Formula	Symmetry	System	Theory	Result	expt.
orthorhombic CrVO4	Cmcm	-1% uniaxial strain along [001]	HSE	maximum local spin moment 2.854 Bohr magnetons	unstrained CrVO4 (Cmcm): ordered moment = 2.1 μB (for Cr, 4.2 K)
orthorhombic Ti₂NbVO₈	Pmmm	-1% biaxial strain in the (001) plane	PET-OMat-S (machine-learned potential)	E_strained − E_unstrained 3.796 meV/atom; average of the two in-plane principal stresses (tension taken as positive) -5.584 GPa	-